Calculated properties

r2SCAN+rVV10 run on NiAs-type cobalt(II) sulfide finished: DOS within ~0.4 eV of EF = 0.592 states/eV per atom
PET-OMAD-S (machine-learned potential) run on AgCuInGaTe4 (I-4) finished: frequency of the lowest Γ-point optical mode (negative values denote imaginary frequencies) = 37.67 cm-1
HSE06 run on CdAgLaSb2 (P3m1), +3% shear strain between [11-20] and [1-100] (remark: without LO-TO splitting) finished: maximum zone-center phonon frequency (no LO-TO splitting) = 142 cm-1
r2SCAN-L run on Be5CdS5Se (P3m1) finished: calculated VBM–CBM gap = 1.97 eV